Simulation summary

1. InGa5As3Sb3 (Pmm2), neutral antisite As on the Sb sublattice (site 1 of 3), periodic cell with 24 atoms: PBEsol theoretical energy gap between occupied and unoccupied states 0.000 eV
2. Cs4HF3 (Pm-3m), neutral Cs vacancy (next to 6 F), 32 atoms per supercell, pure elements as reference: LDA (remark: doubtful: it includes the strain energy of another functional's geometry) defect formation energy 3.68 eV
3. ordered HfS0.5Se1.25Te0.25 (Pm), substitutional Sb on the Se site (site 4 of 5), 1-in-20 replacement: r2SCAN+D3(BJ) (remark: doubtful) substitution energy E_sub 2.93 eV
4. rhombohedral Ni3Se2 (R32), (10-10) slab, 10.3-Å-thick slab: PBEsol E_vac − EF 4.92 eV
5. SrCa2Al (P4/mmm), neutral antisite Sr on the Ca sublattice, periodic cell with 32 atoms: r2SCAN density of states within about 0.4 eV of the Fermi energy 0.854 states/eV per atom
6. Lu2S2Te (Immm), (010) slab, 13.1-Å-thick slab: r2SCAN+D3(BJ)-ATM+SOC valence band maximum below the vacuum level 5.60 eV
7. SrIrGe3 (I4mm), (100) slab, 6.7-Å-thick slab: HSE06 (remark: doubtful: it includes the strain energy of another functional's geometry) γ_surf 0.97 J m⁻²
8. CoFCl (P2_1/m): rVV10 E_f -1.28 eV/atom
9. Pt4PdS8 (R-3m), neutral S vacancy (3-fold site), 26 atoms per supercell, pure elements as reference: PBEsol defect formation energy 2.09 eV
10. Ti5Sn3 (P6_3/mcm), substitutional Si on the Ti site (8-fold site), 1-in-20 replacement: BLYP density of states within about 0.4 eV of the Fermi energy 0.948 states/eV per atom
11. Nb4V2CN5 (P3m1), substitutional As on the N site (site 4 of 5), 1-in-20 replacement: r2SCAN+SOC density of states within about 0.4 eV of the Fermi energy 0.368 states/eV per atom
12. CrNi3 (P6_3/mmc): PBEsol+DMFT largest screened d-shell local moment in the paramagnetic phase 2.369 μB, maximum instantaneous local moment of a d shell 3.006 μB
13. Mo4GaGeC2 (P-6m2), substitutional Si on the Ge site, 1-in-4 replacement: r2SCAN substitution energy E_sub -0.21 eV
14. LaRhNiSnAs (P4/nmm): PBEsol density of states within about 0.2 eV of the Fermi energy 0.623 states/eV per atom
15. ordered HfTa0.5Nb0.5Ge (Immm): PET-MAD-S 1.6 (machine-learned potential) V/N 18.2 Å3/atom
16. BiSb3Se8 (P1): rev-vdW-DF2 V/N 28.6 Å3/atom